According to DFT-r2SCAN, PdMn3Si (#19) has a V/N of 14.2 Å³/atom.
At the r²SCAN+rVV10 level, PbMgCd4O8H6F4 (#6) shows a V/N of 10.8 Å³/atom.
At the DFT-r2SCAN level, Hf5TiN5 (C2/m) shows a V/N of 12.2 Å³/atom.
According to DFT-r2SCAN, GaCo4Mn2 (#71) has a V/N of 11.5 Å³/atom.